1. tetragonal Ni₆CoMn (space group P4/mmm, #123), [110] axis strained uniaxially by -2%: PBEsol magnetic moment 1.07 μ_B/atom
2. hexagonal CuAl (space group P6̄m2, #187), [11̄00] axis strained uniaxially by +2%: PBEsol density of states within about 0.2 eV of the Fermi energy 0.246 states/eV per atom, average Fermi velocity 8.469 10⁵ m/s, E_strain 2.131 meV per atom, axial stress under uniaxial loading (tensile positive) 2.117 GPa